Simulation summary

crystal	symmetry	case	functional	computed direct band gap [eV]
Cd4MgS5	I-4m2	-	CAM-B3LYP	5.050
LuKO₂	#194	sheared by +2.25% between the [11̄00] and [112̄0] axes	PBEsol	3.620
ordered Cd₀.₂₅Zn₀.₇₅Te₀.₂₅S₀.₂₅Se₀.₅	#38	-	HISS+SOC	1.169
KAcSe₂	#166	-1% isotropic strain within the (0001) plane	TASK	4.186
HfSSe	#156	at a pressure of 8 GPa	evGW0@r²SCAN	1.856
InHgF3	Pm-3m	-	GW (G0W0@r²SCAN)	5.239
SnInCuSe₄	#82	-	HSE06	1.458
Pb₂SrRb₂Se₄	#12	-	TASK	2.008